{"compound": "AsFe₂I", "space_group": "P6̄m2, no. 187", "system": "(112̄0)-oriented surface, film 3.7 angstroms in thickness", "method": "MACE-MPA-0 (machine-learned potential)", "surface energy [J m-2]": 0.27}
{"compound": "clinoenstatite-type magnesium metagermanate", "system": "(001)-oriented surface, film 10.2 angstroms in thickness", "method": "DFT (PBE)", "remark": "doubtful: it includes the strain energy of another functional's geometry", "surface energy [J m-2]": 1.01}